Simulation summary

Y,Ce-codoped polar orthorhombic (Pca2_1) HfO₂ with Y on 12.5% and Ce on 6.25% of the cation sites and compensating vacancies on 3.12% of the O sites, unstressed, disorder represented by a single Hf₂₆Y₄Ce₂O₆₂ quasirandom cell by HSE06 hybrid DFT (remark: not checked against measurements; the polar phase is strongly distorted) → a lattice parameter 5.238 Å, b-axis length 5.119 Å, c lattice parameter 5.131 Å
SnH4 adsorbed on α-cristobalite SiO2(101) with 4.9 single silanols per nm², coverage 0.61 per nm², intact by rev-vdW-DF2//r²SCAN+rVV10 (remark: the same calculation in r2SCAN+rVV10 missed its lab check) → E_ad (negative values indicate attraction to the surface) -0.22 eV
amorphous MoO3 with 4.1 OH per nm² (a model of molybdenum's native oxide), reaction [C2H5O]* + MoCl5 → Cl* + [C2H5O]MoCl4 at a full inhibitor layer of ethanol (bound by EtOH + OH* → C2H5O* + H2O; 3.4 per nm²), less one molecule per cell,, 1.46 nm² cell, gas at 10 Pa by transition-state theory on r²SCAN+rVV10 (remark: not checked against measurements; one patch of a glass that a learned potential made; with estimated vibrations) → log10(ν / s⁻¹) of the reaction out of the adsorbed state at 400 °C 13.2, log10 of the first-order rate constant for reaction of the adsorbed species, in s⁻¹, at 400 °C 6.1
HfAl (Cmcm), Hf-Al divacancy by r²SCAN + transition-state theory with r²SCAN vibrations (remark: this method missed its lab check on diffusion in compounds; a lower path may exist) → log10(D_defect,b / cm² s⁻¹) at 300 °C -22.2
wz-AlN with Y on 16.7% of all cation sites, added plane by plane to adjacent (0001) layers, unstrained Al₄₀Y₈N₄₈ supercell by r²SCAN+rVV10 (remark: not checked against measurements) → a lattice parameter 3.205 Å, c lattice parameter 5.171 Å
fully H-covered 4H-SiC(0001) with one adatom on each top Si site, reaction Si-H* + RuO4 → Si-(RuO4·H)*, surface cell area 0.98 nm² by HSE06-D3(BJ)//r²SCAN+rVV10 with a ωB97M-V cluster correction (remark: not checked against measurements; on the hexagonally stacked one of this polytype's two terraces) → ΔE, separated reactants → adsorbed products -4.43 eV
electron-induced dipolar dissociation of gaseous AlFI₂ into F⁻ and AlI₂⁺ by B2GP-PLYP-D3(BJ)//ωB97X-D3(BJ) (remark: not checked against measurements) → 0 K thermochemical threshold energy 10.15 eV
gaseous Ti(vinyl)(OMe)3⁺, doublet, cation of: trimethoxo(vinyl)titanium by ωB97X-D3(BJ) → Hirshfeld atomic charge of Ti 0.69 e, vinyl group Hirshfeld charge 0.41 e, charge on each OCH3 ligand (Hirshfeld) -0.03 e, integrated spin density on the Ti atom (Hirshfeld partitioning) 0.06, spin population on the CH=CH2 group (Hirshfeld) 0.89, Hirshfeld spin population on each methoxy ligand 0.01